{"formula": "YCu2O4", "sg": "C2/c", "xc": "r²SCAN", "maximum local magnetic moment [μ_B]": 0.57, "magnetisation μ0M [T]": 0.00, "E(lowest non-FM order) − E(FM) [meV per magnetic atom]": -4}